RPBE on r²SCAN geometries gives In diffusing by the vacancy mechanism in hafnium(IV) carbide (space group No. 225) (occupying the C lattice site, associated with a missing C atom) (remark: not checked against measurements) a solute-vacancy binding energy (positive if they attract) of 0.10 eV.